Computed values

We ran DFT (r2SCAN) on the interstitial-substitutional B-Cl pair (Cl on the Cu site) in Cu (#225) (108-site supercell, pair distance 1.95 Å, no shared host neighbors, B coordinated to 5 Cu) and found that its Cl off-site displacement is 0.68 Å.